First-principles data

At the r²SCAN level, an O atom (bonded to 2 In and 2 Zn; 2.77 Å from the defect) at an O vacancy holding one H (charge -1; as H on metal; the missing O was bonded to 3 In and 1 Zn; nearest metals In at 1.7 Å, Zn at 2.1 Å, In at 2.5 Å, In at 2.6 Å and In at 3.4 Å) in amorphous In-Ga-Zn-O (In:Ga:Zn = 5:1:3) (remark: not checked against measurements; a learned potential made the glass; it may ionize in a larger cell; metals trap two of the electrons, and in HSE06 such forms are almost never as stable as charge +1; without the cell's charged background, about 0.2 eV higher per unit of positive charge; with the core hole its sign may differ) shows an O 1s BE shift (initial state only) vs. mean O BE of the defect-free film of 0.24 eV and an O 1s binding energy shift in the initial-state approximation, relative to the same atom without the defect of -0.01 eV.

At the r²SCAN level, an O atom (bonded to 3 Ga; 2.73 Å from the defect) at an O vacancy holding two H (charge +2; as one H on metal and a hydroxyl; the missing O was bonded to 3 Ga; nearest metals Ga at 2.0 Å, Ga at 2.2 Å, Ga at 2.6 Å, Ga at 3.2 Å and Ga at 3.4 Å) in amorphous indium-gallium oxide (1:5 In:Ga) (remark: not checked against measurements; a learned potential made the glass; without the cell's charged background, about 0.2 eV higher per unit of positive charge; with the core hole its sign may differ) shows an O 1s BE shift (initial state only) vs. mean O BE of the defect-free film of -0.21 eV and an O 1s binding energy shift in the initial-state approximation, relative to the same atom without the defect of -0.09 eV.

At the r²SCAN level, an O atom (bonded to 4 In; 3.25 Å from the defect) at interstitial H (charge -1; as H on metal; nearest metals Zn at 1.7 Å, In at 2.0 Å, Zn at 2.7 Å, In at 2.8 Å and In at 3.2 Å) in amorphous indium-zinc oxide (2:1 In:Zn) (remark: not checked against measurements; a learned potential made the glass; usually not the lowest form at this charge; without the cell's charged background, about 0.2 eV higher per unit of positive charge; with the core hole its sign may differ) shows an O 1s BE shift (initial state only) vs. mean O BE of the defect-free film of -0.14 eV and an O 1s binding energy shift in the initial-state approximation, relative to the same atom without the defect of 0.07 eV.

According to r²SCAN, an O atom (bonded to 2 In and 2 Zn; 3.97 Å from the defect) at interstitial H (charge +1; as a hydroxyl; nearest metals Zn at 2.4 Å, Zn at 2.5 Å, Zn at 2.5 Å, Zn at 2.5 Å and In at 2.6 Å) in amorphous In-Zn oxide (In:Zn = 1:3) (remark: not checked against measurements; a learned potential made the glass; without the cell's charged background, about 0.2 eV higher per unit of positive charge; with the core hole its sign may differ) has an O 1s BE shift (initial state only) vs. mean O BE of the defect-free film of 0.07 eV and an O 1s binding energy shift in the initial-state approximation, relative to the same atom without the defect of 0.07 eV.

According to r²SCAN, an O atom (bonded to 4 In; 3.02 Å from the defect) at an O vacancy holding one H (charge -1; as H on metal; the missing O was bonded to 1 In and 3 Zn; nearest metals In at 1.9 Å, Zn at 1.9 Å, Zn at 2.3 Å, Zn at 2.4 Å and Zn at 3.6 Å) in amorphous In-Zn oxide (In:Zn = 1:2) (remark: not checked against measurements; a learned potential made the glass; it may ionize in a larger cell; metals trap two of the electrons, and in HSE06 such forms are almost never as stable as charge +1; without the cell's charged background, about 0.2 eV higher per unit of positive charge; with the core hole its sign may differ) has an O 1s BE shift (initial state only) vs. mean O BE of the defect-free film of -0.01 eV and an O 1s binding energy shift in the initial-state approximation, relative to the same atom without the defect of -0.15 eV.

According to r²SCAN, an O atom (bonded to 1 In and 2 Ga; to 3 Ga without the defect; 3.50 Å from the defect) at an O vacancy (charge 0; the missing O was bonded to 3 Ga; nearest metals Ga at 1.7 Å, Ga at 1.9 Å, Ga at 2.4 Å, Ga at 2.8 Å and Zn at 3.3 Å) in amorphous InGaZnO4 (cooled at 3 K/ps) (remark: not checked against measurements; a learned potential made the glass; with the core hole its sign may differ) has an O 1s BE shift (initial state only) vs. mean O BE of the defect-free film of -0.14 eV and an O 1s binding energy shift in the initial-state approximation, relative to the same atom without the defect of -0.35 eV.

At the r²SCAN level, an O atom (bonded to 2 In and 1 Zn; 1.60 Å from the defect) at interstitial H (charge +1; as a hydroxyl; nearest metals Zn at 2.2 Å, In at 2.6 Å, In at 2.7 Å, In at 2.8 Å and In at 2.9 Å) in amorphous In-Ga-Zn-O (In:Ga:Zn = 10:1:1) (remark: not checked against measurements; a learned potential made the glass; without the cell's charged background, about 0.2 eV higher per unit of positive charge; with the core hole its sign may differ) shows an O 1s BE shift (initial state only) vs. mean O BE of the defect-free film of -0.19 eV and an O 1s binding energy shift in the initial-state approximation, relative to the same atom without the defect of 0.34 eV.

At the r²SCAN level, an O atom (bonded to 1 In and 2 Ga; 2.99 Å from the defect) at interstitial H (charge -1; as H on metal; nearest metals Zn at 1.7 Å, In at 2.0 Å, In at 2.6 Å, Zn at 3.0 Å and Ga at 3.1 Å) in amorphous In-Ga-Zn oxide (In:Ga:Zn = 1:2:1) (remark: not checked against measurements; a learned potential made the glass; usually not the lowest form at this charge; without the cell's charged background, about 0.2 eV higher per unit of positive charge; with the core hole its sign may differ) shows an O 1s BE shift (initial state only) vs. mean O BE of the defect-free film of 0.16 eV and an O 1s binding energy shift in the initial-state approximation, relative to the same atom without the defect of 0.03 eV.